Calculated properties

At the PBEsol level, a neutral Ba-site vacancy in cubic perovskite barium zirconium oxide (35-atom cell, chemical potentials of the pure elements) shows a formation energy of 8.7 eV.